DFT results

Crystal & Space group & Method & Incompressibility K [GPa] \\
\hline
Ag2Rh3O8 & C2/m & r2SCAN & 53.3 \\